{"compound": "Cu2GaAlO4", "space_group": "#187", "method": "r²SCAN", "remark": "without LO-TO splitting", "maximum zone-center phonon frequency (no LO-TO splitting) [cm^-1]": 844}
{"compound": "Sn4C3Ge", "space_group": "#121", "method": "BEEF-vdW", "volume per atom [Å^3/atom]": 20}
{"compound": "BSiSbN4", "space_group": "#146", "method": "PET-OMat-S (machine-learned potential)", "volume per atom [Å^3/atom]": 15}
{"compound": "SrAuZnGa", "space_group": "#160", "method": "MACE-MPA-0 (machine-learned potential)", "E_f [eV/atom]": -0.5}